First-principles data

Cl on O's site in amorphous Ga-Zn oxide (Ga:Zn = 1:5)
functional: HSE06 (relaxed in HSE06)
remark: a learned potential made the glass; not checked against measurements
site-to-site spread (1σ) in the reaction energy of filling V_O from ½Cl2 (empty q = 0, filled q = +1, E_F at the CBM): 0.57 eV
site-to-site spread (1σ) in the reaction energy of filling V_O from ½Cl2 (empty q = +2, filled q = +1, E_F at the CBM): 0.60 eV

fluorine substituting for oxygen in amorphous indium gallium zinc oxide (In:Ga:Zn = 2:1:3)
functional: HSE06 (relaxed in HSE06)
remark: a learned potential made the glass; not checked against measurements
site-to-site spread (1σ) in the reaction energy of filling V_O from ½F2 (empty q = 0, filled q = +1, E_F at the CBM): 0.50 eV

fluorine substituting for oxygen in amorphous indium gallium zinc oxide (In:Ga:Zn = 3:1:1)
functional: DD-PBE0
remark: a learned potential made the glass; not checked against measurements; the sites that gave a value needn't be typical
site-to-site spread (1σ) in the reaction energy of filling V_O from ½F2 (empty q = 0, filled q = +1, E_F at the CBM): 0.56 eV
site-to-site spread (1σ) in the reaction energy of filling V_O from ½F2 (empty q = +2, filled q = +1, E_F at the CBM): 0.53 eV

Cl dopant at the O site of amorphous In-Ga-O with cation ratio In:Ga = 2:1
functional: hybrid DFT (HSE06)
remark: a learned potential made the glass; not checked against measurements; only 4 of 8 sites gave a value; the sites that gave a value needn't be typical
site-to-site spread (1σ) in the reaction energy of filling V_O from ½Cl2 (empty q = 0, filled q = +1, E_F at the CBM): 0.64 eV
site-to-site spread (1σ) in the reaction energy of filling V_O from ½Cl2 (empty q = +2, filled q = +1, E_F at the CBM): 0.22 eV

O-site N dopant in low-density a-InGaZnO4 (4.75 g/cc)
functional: HSE06 (relaxed in HSE06)
remark: a learned potential made the glass; not checked against measurements, and a related check on crystals missed; the sites that gave a value needn't be typical
site-to-site spread (1σ) in the reaction energy of filling V_O from ½N2 (empty q = +2, filled q = -1, E_F at the CBM): 0.58 eV

N dopant at the O site of amorphous In-Zn-O with cation ratio In:Zn = 2:1
functional: HSE06 (relaxed in HSE06)
remark: a learned potential made the glass; not checked against measurements, and a related check on crystals missed
site-to-site spread (1σ) in the reaction energy of filling V_O from ½N2 (empty q = +2, filled q = -1, E_F at the CBM): 0.92 eV

F dopant at the O site of amorphous In-Zn-O with cation ratio In:Zn = 1:2
functional: HISS
remark: a learned potential made the glass; not checked against measurements; the sites that gave a value needn't be typical
site-to-site spread (1σ) in the reaction energy of filling V_O from ½F2 (empty q = 0, filled q = +1, E_F at the CBM): 0.46 eV

Cl on O's site in amorphous In-Zn oxide (In:Zn = 5:1)
functional: hybrid DFT (HSE06)
remark: a learned potential made the glass; not checked against measurements; the sites that gave a value needn't be typical
site-to-site spread (1σ) in the reaction energy of filling V_O from ½Cl2 (empty q = +2, filled q = +1, E_F at the CBM): 0.40 eV
site-to-site spread (1σ) in the reaction energy of filling V_O from ½Cl2 (empty q = 0, filled q = +1, E_F at the CBM): 0.80 eV

N dopant at the O site of amorphous In-Zn-O with cation ratio In:Zn = 1:1
functional: hybrid DFT (HSE06)
remark: a learned potential made the glass; not checked against measurements, and a related check on crystals missed
site-to-site spread (1σ) in the reaction energy of filling V_O from ½N2 (empty q = 0, filled q = -1, E_F at the CBM): 0.34 eV
site-to-site spread (1σ) in the reaction energy of filling V_O from ½N2 (empty q = +2, filled q = -1, E_F at the CBM): 0.57 eV

chlorine substituting for oxygen in amorphous indium gallium zinc oxide (In:Ga:Zn = 4:1:1)
functional: DD-PBE0
remark: a learned potential made the glass; not checked against measurements; the sites that gave a value needn't be typical
site-to-site spread (1σ) in the reaction energy of filling V_O from ½Cl2 (empty q = +2, filled q = +1, E_F at the CBM): 0.67 eV

F dopant at the O site of amorphous In-Ga-O with cation ratio In:Ga = 1:5
functional: hybrid DFT (HSE06)
remark: a learned potential made the glass; not checked against measurements
site-to-site spread (1σ) in the reaction energy of filling V_O from ½F2 (empty q = 0, filled q = +1, E_F at the CBM): 0.40 eV
site-to-site spread (1σ) in the reaction energy of filling V_O from ½F2 (empty q = +2, filled q = +1, E_F at the CBM): 0.62 eV

fluorine substituting for oxygen in amorphous indium gallium zinc oxide (In:Ga:Zn = 4:2:3)
functional: DFT (r2SCAN)
remark: a learned potential made the glass; not checked against measurements
site-to-site spread (1σ) in the reaction energy of filling V_O from ½F2 (empty q = 0, filled q = +1, E_F at the CBM): 0.27 eV

F on O's site in amorphous In-Ga oxide (In:Ga = 1:2)
functional: HISS
remark: a learned potential made the glass; not checked against measurements
site-to-site spread (1σ) in the reaction energy of filling V_O from ½F2 (empty q = 0, filled q = +1, E_F at the CBM): 0.51 eV
site-to-site spread (1σ) in the reaction energy of filling V_O from ½F2 (empty q = +2, filled q = +1, E_F at the CBM): 0.73 eV

fluorine substituting for oxygen in amorphous indium gallium zinc oxide (In:Ga:Zn = 2:1:1)
functional: HSE06 (relaxed in HSE06)
remark: a learned potential made the glass; not checked against measurements
site-to-site spread (1σ) in the reaction energy of filling V_O from ½F2 (empty q = 0, filled q = +1, E_F at the CBM): 0.30 eV
site-to-site spread (1σ) in the reaction energy of filling V_O from ½F2 (empty q = +2, filled q = +1, E_F at the CBM): 0.42 eV

F dopant at the O site of amorphous In-Zn-O with cation ratio In:Zn = 1:3
functional: HISS
remark: a learned potential made the glass; not checked against measurements; the sites that gave a value needn't be typical
site-to-site spread (1σ) in the reaction energy of filling V_O from ½F2 (empty q = 0, filled q = +1, E_F at the CBM): 0.40 eV
site-to-site spread (1σ) in the reaction energy of filling V_O from ½F2 (empty q = +2, filled q = +1, E_F at the CBM): 0.46 eV

Cl on O's site in amorphous In-Ga-Zn oxide (In:Ga:Zn = 1:2:1)
functional: HISS
remark: a learned potential made the glass; not checked against measurements; the sites that gave a value needn't be typical
site-to-site spread (1σ) in the reaction energy of filling V_O from ½Cl2 (empty q = 0, filled q = +1, E_F at the CBM): 0.63 eV
site-to-site spread (1σ) in the reaction energy of filling V_O from ½Cl2 (empty q = +2, filled q = +1, E_F at the CBM): 0.50 eV

N dopant at the O site of amorphous In-Ga-O with cation ratio In:Ga = 3:1
functional: hybrid DFT (HSE06)
remark: a learned potential made the glass; not checked against measurements, and a related check on crystals missed; the sites that gave a value needn't be typical
site-to-site spread (1σ) in the reaction energy of filling V_O from ½N2 (empty q = 0, filled q = -1, E_F at the CBM): 0.42 eV

fluorine substituting for oxygen in amorphous indium gallium zinc oxide (In:Ga:Zn = 1:3:2)
functional: hybrid DFT (HSE06)
remark: a learned potential made the glass; not checked against measurements
site-to-site spread (1σ) in the reaction energy of filling V_O from ½F2 (empty q = 0, filled q = +1, E_F at the CBM): 0.30 eV
site-to-site spread (1σ) in the reaction energy of filling V_O from ½F2 (empty q = +2, filled q = +1, E_F at the CBM): 0.68 eV

F on O's site in amorphous In-Zn oxide (In:Zn = 1:5)
functional: hybrid DFT (HSE06)
remark: a learned potential made the glass; not checked against measurements; the sites that gave a value needn't be typical
site-to-site spread (1σ) in the reaction energy of filling V_O from ½F2 (empty q = 0, filled q = +1, E_F at the CBM): 0.15 eV
site-to-site spread (1σ) in the reaction energy of filling V_O from ½F2 (empty q = +2, filled q = +1, E_F at the CBM): 0.39 eV

chlorine substituting for oxygen in amorphous indium gallium zinc oxide (In:Ga:Zn = 1:1:2)
functional: HSE06 (relaxed in HSE06)
remark: a learned potential made the glass; not checked against measurements; the sites that gave a value needn't be typical
site-to-site spread (1σ) in the reaction energy of filling V_O from ½Cl2 (empty q = 0, filled q = +1, E_F at the CBM): 0.23 eV

F on O's site in amorphous In-Ga-Zn oxide (In:Ga:Zn = 5:1:6)
functional: HSE06 (relaxed in HSE06)
remark: a learned potential made the glass; not checked against measurements
site-to-site spread (1σ) in the reaction energy of filling V_O from ½F2 (empty q = 0, filled q = +1, E_F at the CBM): 0.48 eV

fluorine substituting for oxygen in amorphous indium gallium zinc oxide (In:Ga:Zn = 5:1:3)
functional: DD-PBE0
remark: a learned potential made the glass; not checked against measurements; the sites that gave a value needn't be typical
site-to-site spread (1σ) in the reaction energy of filling V_O from ½F2 (empty q = 0, filled q = +1, E_F at the CBM): 0.40 eV
site-to-site spread (1σ) in the reaction energy of filling V_O from ½F2 (empty q = +2, filled q = +1, E_F at the CBM): 0.30 eV

chlorine substituting for oxygen in amorphous indium gallium zinc oxide (In:Ga:Zn = 3:2:1)
functional: DFT (r2SCAN)
remark: a learned potential made the glass; not checked against measurements
site-to-site spread (1σ) in the reaction energy of filling V_O from ½Cl2 (empty q = 0, filled q = +1, E_F at the CBM): 0.70 eV
site-to-site spread (1σ) in the reaction energy of filling V_O from ½Cl2 (empty q = +2, filled q = +1, E_F at the CBM): 0.62 eV

F on O's site in amorphous In-Ga-Zn oxide (In:Ga:Zn = 1:4:1)
functional: hybrid DFT (HSE06)
remark: a learned potential made the glass; not checked against measurements
site-to-site spread (1σ) in the reaction energy of filling V_O from ½F2 (empty q = 0, filled q = +1, E_F at the CBM): 0.48 eV
site-to-site spread (1σ) in the reaction energy of filling V_O from ½F2 (empty q = +2, filled q = +1, E_F at the CBM): 0.54 eV

chlorine substituting for oxygen in amorphous indium gallium zinc oxide (In:Ga:Zn = 1:3:6)
functional: HSE06 (relaxed in HSE06)
remark: a learned potential made the glass; not checked against measurements
site-to-site spread (1σ) in the reaction energy of filling V_O from ½Cl2 (empty q = 0, filled q = +1, E_F at the CBM): 0.76 eV
site-to-site spread (1σ) in the reaction energy of filling V_O from ½Cl2 (empty q = +2, filled q = +1, E_F at the CBM): 0.58 eV